Task: estimate the a collision-limit estimate on r²SCAN-D4//PBE0-D3(BJ) result for the gas-phase reaction AlBr3(NCMe) → AlBr3 + MeCN (NCMe: acetonitrile) (remark: not checked against measurements).
Answer: log₁₀ of the upper-bound high-pressure-limit rate coefficient in s⁻¹ at 200 °C 4.7, log₁₀ of the upper-bound high-pressure-limit rate coefficient in s⁻¹ at 300 °C 7.0 and log₁₀ of the upper-bound high-pressure-limit rate coefficient in s⁻¹ at 400 °C 8.6

Q: What does a collision-limit estimate on ωB97M(2)//PBE0-D3(BJ) give for the gas-phase reaction Sc(iBu)Cl2 → ScCl2 + iBu (remark: not checked against measurements)?
A: The log₁₀ of the upper-bound high-pressure-limit rate coefficient in s⁻¹ at 200 °C is -12.5, the log₁₀ of the upper-bound high-pressure-limit rate coefficient in s⁻¹ at 300 °C is -6.9 and the log₁₀ of the upper-bound high-pressure-limit rate coefficient in s⁻¹ at 400 °C is -2.9.

Task: estimate the a collision-limit estimate on PBE0-D3(BJ) result for the gas-phase reaction AlH3(NHMe2) → AlH3 + HNMe2 (remark: not checked against measurements).
Answer: log₁₀ of the upper-bound high-pressure-limit rate coefficient in s⁻¹ at 200 °C 2.5, log₁₀ of the upper-bound high-pressure-limit rate coefficient in s⁻¹ at 300 °C 5.0 and log₁₀ of the upper-bound high-pressure-limit rate coefficient in s⁻¹ at 400 °C 6.8

Q: What does a collision-limit estimate on CCSD(T)//PBE0-D3(BJ) give for the gas-phase reaction TaEtCl4 → TaCl4 + Et (remark: not checked against measurements)?
A: The log₁₀ of the upper-bound high-pressure-limit rate coefficient in s⁻¹ at 200 °C is -4.1, the log₁₀ of the upper-bound high-pressure-limit rate coefficient in s⁻¹ at 300 °C is 0.1 and the log₁₀ of the upper-bound high-pressure-limit rate coefficient in s⁻¹ at 400 °C is 3.0.

Task: estimate the a collision-limit estimate on ωB97M-V//PBE0-D3(BJ) result for the gas-phase reaction Ru(Me-amd)2(CO)2 → Ru(Me-amd)2(CO) + CO (Me-amd: N,N'-dimethylacetamidinato) (remark: not checked against measurements).
Answer: log₁₀ of the upper-bound high-pressure-limit rate coefficient in s⁻¹ at 200 °C 0.6, log₁₀ of the upper-bound high-pressure-limit rate coefficient in s⁻¹ at 300 °C 3.8 and log₁₀ of the upper-bound high-pressure-limit rate coefficient in s⁻¹ at 400 °C 5.9

Q: What does a collision-limit estimate on ωB97M(2)//PBE0-D3(BJ) give for the gas-phase reaction MnCp(CO)2(NCMe) → MnCp(CO)(NCMe) + CO (NCMe: acetonitrile) (remark: not checked against measurements; far from the other functionals)?
A: The log₁₀ of the upper-bound high-pressure-limit rate coefficient in s⁻¹ at 200 °C is -9.7, the log₁₀ of the upper-bound high-pressure-limit rate coefficient in s⁻¹ at 300 °C is -4.6 and the log₁₀ of the upper-bound high-pressure-limit rate coefficient in s⁻¹ at 400 °C is -1.1.

Task: estimate the a collision-limit estimate on PBE0-D3(BJ) result for the gas-phase reaction InH2(SiH3) → InH2 + SiH3 (remark: not checked against measurements).
Answer: log₁₀ of the upper-bound high-pressure-limit rate coefficient in s⁻¹ at 200 °C -11.8, log₁₀ of the upper-bound high-pressure-limit rate coefficient in s⁻¹ at 300 °C -6.9 and log₁₀ of the upper-bound high-pressure-limit rate coefficient in s⁻¹ at 400 °C -3.5

Task: estimate the a collision-limit estimate on r²SCAN-D4//PBE0-D3(BJ) result for the gas-phase reaction Ca(OMe)2 → Ca(OMe) + OMe (remark: not checked against measurements).
Answer: log₁₀ of the upper-bound high-pressure-limit rate coefficient in s⁻¹ at 200 °C -24.3, log₁₀ of the upper-bound high-pressure-limit rate coefficient in s⁻¹ at 300 °C -16.9 and log₁₀ of the upper-bound high-pressure-limit rate coefficient in s⁻¹ at 400 °C -11.8

Q: What does a collision-limit estimate on ωB97M-V//PBE0-D3(BJ) give for the gas-phase reaction ZrCl3(SMe) → ZrCl3 + SMe (remark: not checked against measurements)?
A: The log₁₀ of the upper-bound high-pressure-limit rate coefficient in s⁻¹ at 200 °C is -19.3, the log₁₀ of the upper-bound high-pressure-limit rate coefficient in s⁻¹ at 300 °C is -12.8 and the log₁₀ of the upper-bound high-pressure-limit rate coefficient in s⁻¹ at 400 °C is -8.2.

Q: What does a collision-limit estimate on ωB97M(2)//PBE0-D3(BJ) give for the gas-phase reaction In(iPr)Cl2 → InCl2 + iPr (remark: not checked against measurements)?
A: The log₁₀ of the upper-bound high-pressure-limit rate coefficient in s⁻¹ at 200 °C is -6.5, the log₁₀ of the upper-bound high-pressure-limit rate coefficient in s⁻¹ at 300 °C is -1.9 and the log₁₀ of the upper-bound high-pressure-limit rate coefficient in s⁻¹ at 400 °C is 1.3.

Task: estimate the a collision-limit estimate on r²SCAN-D4//PBE0-D3(BJ) result for the gas-phase reaction [Y(NCO)3]2 → 2 Y(NCO)3 (remark: not checked against measurements; the dimer is a loose pair).
Answer: log₁₀ of the upper-bound high-pressure-limit rate coefficient in s⁻¹ at 200 °C -5.6, log₁₀ of the upper-bound high-pressure-limit rate coefficient in s⁻¹ at 300 °C -1.3 and log₁₀ of the upper-bound high-pressure-limit rate coefficient in s⁻¹ at 400 °C 1.7

Task: estimate the a collision-limit estimate on ωB97M(2)//PBE0-D3(BJ) result for the gas-phase reaction CBr3 → CBr2 + Br (remark: not checked against measurements).
Answer: log₁₀ of the upper-bound high-pressure-limit rate coefficient in s⁻¹ at 200 °C -8.8, log₁₀ of the upper-bound high-pressure-limit rate coefficient in s⁻¹ at 300 °C -4.4 and log₁₀ of the upper-bound high-pressure-limit rate coefficient in s⁻¹ at 400 °C -1.4

Task: estimate the a collision-limit estimate on CCSD(T)//PBE0-D3(BJ) result for the gas-phase reaction SiBr(OMe)3 → SiBr(OMe)2 + OMe (remark: not checked against measurements).
Answer: log₁₀ of the upper-bound high-pressure-limit rate coefficient in s⁻¹ at 200 °C -36.9, log₁₀ of the upper-bound high-pressure-limit rate coefficient in s⁻¹ at 300 °C -27.0 and log₁₀ of the upper-bound high-pressure-limit rate coefficient in s⁻¹ at 400 °C -20.1

Task: estimate the a collision-limit estimate on PBE0-D3(BJ) result for the gas-phase reaction Li(OMe) → Li + OMe (remark: not checked against measurements).
Answer: log₁₀ of the upper-bound high-pressure-limit rate coefficient in s⁻¹ at 200 °C -21.6, log₁₀ of the upper-bound high-pressure-limit rate coefficient in s⁻¹ at 300 °C -15.0 and log₁₀ of the upper-bound high-pressure-limit rate coefficient in s⁻¹ at 400 °C -10.3

Task: estimate the a collision-limit estimate on ωB97M-V//PBE0-D3(BJ) result for the gas-phase reaction Ga(OSiMe3)3 → Ga(OSiMe3)2 + OSiMe3 (remark: not checked against measurements).
Answer: log₁₀ of the upper-bound high-pressure-limit rate coefficient in s⁻¹ at 200 °C -28.1, log₁₀ of the upper-bound high-pressure-limit rate coefficient in s⁻¹ at 300 °C -19.5 and log₁₀ of the upper-bound high-pressure-limit rate coefficient in s⁻¹ at 400 °C -13.4

Q: What does a collision-limit estimate on ωB97M(2)//PBE0-D3(BJ) give for the gas-phase reaction Mo(NtBu)2(NEtMe)2 → Mo(NtBu)2(NEtMe) + NEtMe (remark: not checked against measurements)?
A: The log₁₀ of the upper-bound high-pressure-limit rate coefficient in s⁻¹ at 200 °C is -14.1, the log₁₀ of the upper-bound high-pressure-limit rate coefficient in s⁻¹ at 300 °C is -7.9 and the log₁₀ of the upper-bound high-pressure-limit rate coefficient in s⁻¹ at 400 °C is -3.6.

Q: What does a collision-limit estimate on CCSD(T)//PBE0-D3(BJ) give for the gas-phase reaction TiCp2F2 → TiCp2F + F (remark: not checked against measurements)?
A: The log₁₀ of the upper-bound high-pressure-limit rate coefficient in s⁻¹ at 200 °C is -33.3, the log₁₀ of the upper-bound high-pressure-limit rate coefficient in s⁻¹ at 300 °C is -24.4 and the log₁₀ of the upper-bound high-pressure-limit rate coefficient in s⁻¹ at 400 °C is -18.1.

Task: estimate the a collision-limit estimate on r²SCAN-D4//PBE0-D3(BJ) result for the gas-phase reaction [ZnMe(SMe)]2 → 2 ZnMe(SMe) (remark: not checked against measurements).
Answer: log₁₀ of the upper-bound high-pressure-limit rate coefficient in s⁻¹ at 200 °C 7.2, log₁₀ of the upper-bound high-pressure-limit rate coefficient in s⁻¹ at 300 °C 9.3 and log₁₀ of the upper-bound high-pressure-limit rate coefficient in s⁻¹ at 400 °C 10.7

Q: What does a collision-limit estimate on r²SCAN-D4//PBE0-D3(BJ) give for the gas-phase reaction GeF4(py) → GeF4 + pyridine (py: pyridine) (remark: not checked against measurements)?
A: The log₁₀ of the upper-bound high-pressure-limit rate coefficient in s⁻¹ at 200 °C is 8.4, the log₁₀ of the upper-bound high-pressure-limit rate coefficient in s⁻¹ at 300 °C is 10.0 and the log₁₀ of the upper-bound high-pressure-limit rate coefficient in s⁻¹ at 400 °C is 11.1.

Q: What does a collision-limit estimate on CCSD(T)//PBE0-D3(BJ) give for the gas-phase reaction Zn(SMe)2 → Zn(SMe) + SMe (remark: not checked against measurements)?
A: The log₁₀ of the upper-bound high-pressure-limit rate coefficient in s⁻¹ at 200 °C is -17.6, the log₁₀ of the upper-bound high-pressure-limit rate coefficient in s⁻¹ at 300 °C is -11.2 and the log₁₀ of the upper-bound high-pressure-limit rate coefficient in s⁻¹ at 400 °C is -6.8.

Task: estimate the a collision-limit estimate on r²SCAN-D4//PBE0-D3(BJ) result for the gas-phase reaction ZrF(OH)3 → ZrF(OH)2 + OH (remark: not checked against measurements).
Answer: log₁₀ of the upper-bound high-pressure-limit rate coefficient in s⁻¹ at 200 °C -39.2, log₁₀ of the upper-bound high-pressure-limit rate coefficient in s⁻¹ at 300 °C -29.4 and log₁₀ of the upper-bound high-pressure-limit rate coefficient in s⁻¹ at 400 °C -22.6

Task: estimate the a collision-limit estimate on CCSD(T)//PBE0-D3(BJ) result for the gas-phase reaction As(iBu)Cl2 → AsCl2 + iBu (remark: not checked against measurements).
Answer: log₁₀ of the upper-bound high-pressure-limit rate coefficient in s⁻¹ at 200 °C -9.0, log₁₀ of the upper-bound high-pressure-limit rate coefficient in s⁻¹ at 300 °C -3.9 and log₁₀ of the upper-bound high-pressure-limit rate coefficient in s⁻¹ at 400 °C -0.3

Q: What does a collision-limit estimate on ωB97M-V//PBE0-D3(BJ) give for the gas-phase reaction AlH(NMe2)2 → Al(NMe2)2 + H (remark: not checked against measurements)?
A: The log₁₀ of the upper-bound high-pressure-limit rate coefficient in s⁻¹ at 200 °C is -24.7, the log₁₀ of the upper-bound high-pressure-limit rate coefficient in s⁻¹ at 300 °C is -17.5 and the log₁₀ of the upper-bound high-pressure-limit rate coefficient in s⁻¹ at 400 °C is -12.4.

Task: estimate the a collision-limit estimate on CCSD(T)//PBE0-D3(BJ) result for the gas-phase reaction NiCl2(NMe3) → NiCl2 + NMe3 (remark: not checked against measurements; the program warned about an electronic state).
Answer: log₁₀ of the upper-bound high-pressure-limit rate coefficient in s⁻¹ at 200 °C -1.0, log₁₀ of the upper-bound high-pressure-limit rate coefficient in s⁻¹ at 300 °C 2.1 and log₁₀ of the upper-bound high-pressure-limit rate coefficient in s⁻¹ at 400 °C 4.3